Task: estimate the r2SCAN+rVV10 result for NbSe$_3$ (niobium triselenide) (space group P2$_1$/m, #11).
Answer: atomic volume 21.4 Å^3/atom

Task: estimate the r²SCAN result for full-Heusler MnFe$_2$P.
Answer: net magnetic moment μ 0.00 μ_B/atom

Task: estimate the HSE result for BaSb$_2$S$_4$ (space group P2$_1$, #4).
Answer: calculated minimum direct energy gap 1.70 eV and calculated electronic band gap E$_g$ with SOC included 1.63 eV

Task: estimate the r2SCAN+rVV10 result for Tl$_2$BiBr$_5$ (space group Pnma, #62).
Answer: E$_f$ -0.93 eV/atom

Q: What does r²SCAN give for PdTl (space group P6/mmm, #191)?
A: The resistivity ρ at 300 K is 18.1 μΩ·cm.

Task: estimate the HSE result for PbSeO3 (space group P21/m).
Answer: calculated band gap E$_g$ 4.06 eV
As measured, it has a band gap of 3.17 eV.

Task: estimate the GGA-PBEsol result for Hf3Ru3GeAs2 (space group P-62m).
Answer: atomic volume 15.8 Å^3/atom

Task: estimate the r2SCAN+rVV10 result for CaAu$_4$Zn$_2$ (space group I4/mmm, #139).
Answer: E$_f$ -0.48 eV/atom